First-principles data

tantalum pentoxide (Ta2O5) (space group No. 12) | B3LYP | strong-absorption onset (α = 10 μm⁻¹) 5.553 eV | reflectance at 589 nm 9.175 % | index of refraction at 589 nm 1.869 | optical constant k at λ = 589 nm 0.000 | index of refraction at 193 nm 2.284 | optical constant k at λ = 193 nm 0.639 [measured: Ta2O5 (phase not stated): refractive index 2.24 (single crystal, at 514.5 nm)]
AlCu2Co2Ir (space group No. 44), at a pressure of 3 GPa | r²SCAN | computed band gap Eg 0.00 eV
Cs6OTe2 (space group No. 164), at a pressure of 0.5 GPa | r²SCAN | median of the optical transition energies 5.441 eV
As2OS2 (space group No. 129) | HSE06+D3(BJ) | lowest optical phonon frequency at Γ (imaginary shown as negative) -327.4 cm^-1
Ir4As4Te3Se (space group No. 146) | GGA-PBEsol | ΔHf -0.46 eV per atom
Fe6Al2SnPb3 (space group Imm2), at 9 GPa | GGA-PBEsol | net magnetic moment μ 0.83 μB per atom
Pd5Fe3 (space group No. 65), alternating spin-up and spin-down (100) planes | GGA-PBEsol | atomic volume 13.7 A^3/atom
C16H12O2 (space group No. 4) | HSE06+D3 | computed band gap Eg 3.67 eV
MoMg3N3 (space group No. 63), +1.6% isotropic strain within the (001) plane | r²SCAN-L | atomic volume 11.7 A^3/atom
Be2Sn2P3Bi (space group No. 5) | r²SCAN | ΔHf -0.13 eV per atom
Au7PdNi (space group No. 162) | MS1 | mean density of states in a window of roughly ±0.4 eV centred on EF 0.566 states/eV per atom
USbTe (space group No. 139) | GGA-PBEsol | compression modulus 74 GPa